Calculated properties

Compound & Case & Theory & Remark & Result \\
\hline
the W2N (fcc metal with ordered N in half of its octahedral holes)(001) / bcc Mo(110) junction & listed from the bottom up, matched at 3:8 surface cells, strained by up to 2%, each crystal's close-packed rows turned from the last one's by 8° & RPBE & the same calculation in r2SCAN missed its lab check; an idealized interface; a lower structure may exist & adhesion energy of molybdenum on W2N 3.79 J/m2 \\
coincidence interface of Al3Sc(111) with Ru(0001) & matched at 3:13 surface cells, rotated by 16.1°, Ru strained by 2.7% and 2.7% & PBEsol & the same calculation in r2SCAN missed its lab check; an idealized interface & interfacial work of adhesion 4.15 J/m2 \\
fcc Cu(111) / 6 atomic planes of Ta-terminated anti-CdI2-type Ta2N(0001) / fcc Cu(111) junction & listed from the bottom up, matched at 13:9:13 surface cells, strained by up to 0.8%, each crystal's close-packed rows turned from the last one's by 14° then 14°, the two leads aligned & PBEsol & the same calculation in r2SCAN missed its lab check; an idealized interface & Wad between the Ta2N and the upper Cu 4.19 J/m2 \\
fcc Rh(111) / one sheet of 2H-MoS2 / fcc Rh(111) junction & listed from the bottom up, matched at 4:3:4 surface cells, strained by up to 1.3%, each crystal's close-packed rows turned from the last one's by 30° then 30°, the two leads twinned, taking the sheet's zigzag rows & vdW-DF-cx & the same calculation in r2SCAN missed its lab check; an idealized interface & work of adhesion (between the 2H-MoS2 and the upper Rh) 1.72 J/m² \\
bcc Mo(110)/fcc Ir(111) interface & the lowest in energy of 3 small samples, listed from the bottom up, matched at 14:15 surface cells, strained by up to 1.1%, each crystal's close-packed rows turned from the last one's by 11°, with about 25% of the atoms exchanged at random between the two interfacial planes & PBEsol & the same calculation in r2SCAN missed its lab check; the mixing is imposed, and needn't be stable & interfacial work of adhesion between the Mo underlayer and the Ir overlayer, with the demixing contribution included 5.78 J/m2 \\
CsCl-type RhAl(110) on both sides of 7 atomic planes of N-terminated rock-salt TaN(111) & listed from the bottom up, matched at 8:12:8 surface cells, strained by up to 2.9%, each crystal's close-packed rows turned from the last one's by 7° then 7° & PBEsol & the same calculation in r2SCAN missed its lab check; an idealized interface; a layer is distorted or partly rebuilt & adhesion work between TaN and the top RhAl 1.45 J/m2 \\
fcc Al(111)/hcp Ru(0001)/fcc Al(111) heterostructure with an Ru thickness of 4 atomic planes & listed from the bottom up, strained by up to 3%, close-packed rows parallel, the two leads aligned & RPBE & the same calculation in r2SCAN missed its lab check; an idealized interface & work of adhesion between the ruthenium and the upper aluminum 4.12 J/m2 \\
B20 CoSi(001) / 7 atomic planes of N-terminated rock-salt TaN(111) / B20 CoSi(001) junction & listed from the bottom up, matched at 5:12:5 surface cells, strained by up to 2.7%, each crystal's close-packed rows turned from the last one's by 7° then 7° & r²SCAN & this method missed its lab check; an idealized interface; a layer is distorted or partly rebuilt; a lower structure may exist & work of adhesion (between the lower CoSi and the TaN) 0.55 J/m²; adhesion work between TaN and the top CoSi 1.47 J/m2 \\
the CsCl-type IrAl(110) / C11b WSi2(110) junction & listed from the bottom up, matched at 11:8 surface cells, strained by up to 1.9%, each crystal's close-packed rows turned from the last one's by 13° & RPBE & the same calculation in r2SCAN missed its lab check; an idealized interface & work of adhesion between IrAl (bottom) and WSi2 (top) 2.54 J/m2 \\
Si-terminated fluorite CoSi2(111) / 3 atomic planes of Ta-terminated rock-salt TaN(111) / Si-terminated fluorite CoSi2(111) junction & listed from the bottom up, matched at 9:13:9 surface cells, strained by up to 0.4%, each crystal's close-packed rows turned from the last one's by 14° then 14°, the two leads aligned & RPBE & the same calculation in r2SCAN missed its lab check; an idealized interface & adhesion work between TaN and the top CoSi2 3.37 J/m2 \\
fcc Ir(111)/NaCl-type TaC(001) (4 atomic layers)/fcc Ir(111) stack & listed from the bottom up, matched at 15:10:15 surface cells, strained by up to 2.4%, each crystal's close-packed rows turned from the last one's by 4° then 4°, the two leads aligned & RPBE & the same calculation in r2SCAN missed its lab check; an idealized interface & Dupré work of adhesion WA between TaC and the Ir beneath it 2.30 J/m2; Wad between the TaC and the upper Ir 2.06 J/m2 \\
FCC Rh (111)/B20 CoSi (001) heterostructure & listed from the bottom up, matched at 15:5 surface cells, strained by up to 1.6%, each crystal's close-packed rows turned from the last one's by 3° & PBEsol & the same calculation in r2SCAN missed its lab check; an idealized interface & Wad of the Rh/CoSi interface with Rh below 3.96 J/m2 \\
Mo (bcc)–TaSi2 (C40) heterojunction with (110)/(0001) interface planes & listed from the bottom up, matched at 11:4 surface cells, strained by up to 2.2%, each crystal's close-packed rows turned from the last one's by 11° & RPBE & the same calculation in r2SCAN missed its lab check; an idealized interface & Wad of the Mo/TaSi2 interface with Mo below 3.82 J/m2 \\
bcc Ta(110) / Al-terminated θ-CuAl2(110) junction & listed from the bottom up, matched at 10:4 surface cells, strained by up to 1.4%, each crystal's close-packed rows turned from the last one's by 3° & PBEsol & the same calculation in r2SCAN missed its lab check; an idealized interface; a lower structure may exist & Wad of the Ta/CuAl2 interface with Ta below 3.21 J/m2 \\
(0001)/(111)-oriented Ru(hcp)/Rh(fcc) interface & the lowest in energy of 3 small samples, listed from the bottom up, strained by up to 0.3%, close-packed rows parallel, with about 50% of the atoms exchanged at random between the two interfacial planes & r²SCAN & this method missed its lab check; the mixing is imposed, and needn't be stable; it has moments that may be an artifact & interfacial work of adhesion between the Ru underlayer and the Rh overlayer, with the demixing contribution included 5.06 J/m2 \\
Al-terminated θ-CuAl2(110) / CsCl-type IrAl(110) junction & listed from the bottom up, matched at 5:8 surface cells, strained by up to 0.1%, each crystal's close-packed rows turned from the last one's by 22° & PBEsol & the same calculation in r2SCAN missed its lab check; an idealized interface; a lower structure may exist & work of adhesion between CuAl2 (bottom) and IrAl (top) 2.76 J/m2 \\
two-terminal structure with fcc Rh(111) leads joined by a bcc W(110) film of 2 atomic layers & listed from the bottom up, matched at 6:5:6 surface cells, strained by up to 2.6%, each crystal's close-packed rows turned from the last one's by 19° then 19°, the two leads aligned & PBEsol & the same calculation in r2SCAN missed its lab check; an idealized interface & work of adhesion between the tungsten and the upper rhodium 5.39 J/m2 \\
Cu/TaN/Cu sandwich with fcc (111) metal and a 7-plane, Ta-terminated B1 TaN(111) interlayer & listed from the bottom up, matched at 13:9:13 surface cells, strained by up to 1.5%, each crystal's close-packed rows turned from the last one's by 14° then 14°, the two leads aligned & RPBE & the same calculation in r2SCAN missed its lab check; an idealized interface & Dupré work of adhesion WA between TaN and the Cu beneath it 3.27 J/m2; Wad between the TaN and the upper Cu 3.26 J/m2 \\
the CsCl-type IrAl(110) / 7 atomic planes of Ti-terminated rock-salt TiN(111) / CsCl-type IrAl(110) junction & listed from the bottom up, matched at 6:10:6 surface cells, strained by up to 1.3%, each crystal's close-packed rows turned from the last one's by 19° then 19° & PBEsol & the same calculation in r2SCAN missed its lab check; an idealized interface & adhesion work between TiN and the top IrAl 4.30 J/m2 \\
C54 TiSi2(001) / 4 atomic planes of bcc Ta(110) / C54 TiSi2(001) junction & listed from the bottom up, matched at 4:10:4 surface cells, strained by up to 1.2%, each crystal's close-packed rows turned from the last one's by 4° then 4°, with a the shortest axis and c the longest & PBEsol & the same calculation in r2SCAN missed its lab check; an idealized interface & work of adhesion per unit area between tantalum and the upper TiSi2 crystal 4.37 J/m2 \\
C54 TiSi2(001) / 7 atomic planes of N-terminated rock-salt TaN(111) / C54 TiSi2(001) junction & listed from the bottom up, matched at 3:7:3 surface cells, strained by up to 0.4%, each crystal's close-packed rows turned from the last one's by 18° then 18°, with a the shortest axis and c the longest & PBEsol & the same calculation in r2SCAN missed its lab check; an idealized interface & adhesion work between TaN and the top TiSi2 1.90 J/m2 \\
two-terminal structure with fcc Cu(111) leads joined by a bcc W(110) film of 2 atomic layers & listed from the bottom up, matched at 9:7:9 surface cells, strained by up to 1.7%, each crystal's close-packed rows turned from the last one's by 7° then 7°, the two leads aligned & RPBE & the same calculation in r2SCAN missed its lab check; an idealized interface & work of adhesion between the tungsten and the upper copper 2.98 J/m2 \\
interface joining the (111) face of fcc copper to the (110) face of CsCl-type IrAl & listed from the bottom up, matched at 12:5 surface cells, strained by up to 1.7%, each crystal's close-packed rows turned from the last one's by 5° & PBEsol & the same calculation in r2SCAN missed its lab check; an idealized interface & Wad of the Cu/IrAl interface with Cu below 3.31 J/m2 \\
bcc Mo(110) / MnP-type PtSi(010) junction & listed from the bottom up, matched at 14:3 surface cells, strained by up to 2.1%, each crystal's close-packed rows turned from the last one's by 6° & PBEsol & the same calculation in r2SCAN missed its lab check; an idealized interface & Wad of the Mo/PtSi interface with Mo below 3.76 J/m2 \\